DFT results

Q: What does DFT (r2SCAN) give for Nd5Ni6In11 [Cmmm]?
A: The resistivity times mean free path along worst axis is 80.7 ×10⁻¹⁶ Ω m².

Q: What does DFT (r2SCAN) give for Hf8Sb2As [C2/m]?
A: The resistivity times mean free path along worst axis is 35.1 ×10⁻¹⁶ Ω m².